With PBEsol+DMFT, we obtain for Zr8Rh2FeNi in No. 90 ((2+2) SL) a largest paramagnetic-state d-shell local moment at long times of 0.324 μ_B, a maximum equal-time d-shell moment of 1.800 μ_B and a quasi-particle mass in units of the bare band mass of 1.071.
With PBEsol+DMFT, we obtain for Ti2FeIr in No. 225 a largest paramagnetic-state d-shell local moment at long times of 0.873 μ_B, a maximum equal-time d-shell moment of 1.867 μ_B and a quasi-particle mass in units of the bare band mass of 2.023.
Calculations on Pd4CoNi in No. 129 with PBEsol+DMFT yield a largest paramagnetic-state d-shell local moment at long times of 1.886 μ_B and a maximum equal-time d-shell moment of 2.021 μ_B.
Calculations on NbGeO4 in Cmmm (1 + 1 superlattice) with PBEsol+DMFT yield a largest paramagnetic-state d-shell local moment at long times of 0.174 μ_B, a maximum equal-time d-shell moment of 1.437 μ_B and a quasi-particle mass in units of the bare band mass of 1.174.